First-principles data

Cs2BaSrCl6 [P4/m]; DFT-LDA (remark: doubtful: it includes the strain energy of another functional's geometry); ΔE_mix vs. P4/mbm CsSrCl3 and P4/mbm CsBaCl3 5.011 meV per atom